Calculated properties

According to r²SCAN+rVV10, Br2 Cl2 Pt1 Tl2 [Pmm2] has an elastic constant C$_{44}$ of 7.6 GPa, an elastic constant C$_{55}$ of 9.9 GPa and an elastic constant C$_{66}$ of 10.0 GPa.

According to r2SCAN meta-GGA, TlCmW$_2$O$_8$ [C2/c] has an avg. Bader vol. (Tl) of 26.1 Å³, an average QTAIM atomic volume of Cm of 16.6 Å³, an avg. Bader vol. (W) of 9.2 Å³ and an avg. Bader vol. (O) of 13.2 Å³.